Q: What does DFT (PBEsol) give for the band of the umbrella of SiH3 bonded to O (one mode per cell) at the reacting site after the step O-H* + SiH3(NiPr2) → O-SiH3* + HNiPr2 on amorphous SiO2 with 4.1 OH per nm² (1.5 nm² cell) (remark: not checked against measurements; one small patch, and a learned potential made the glass; the product may have lower forms)?
A: The absolute IR intensity A per cell (E-field perpendicular to the surface) is 0.1 km/mol.